Calculated properties

We ran rev-vdW-DF2//r2SCAN+rVV10 on SiCl4 adsorbed on α-cristobalite SiO2(101) with 4.9 Si-CH3 per nm² (coverage 0.61 per nm², intact) (remark: not checked against measurements) and found that its adsorption energy (negative if bound) is -0.25 eV.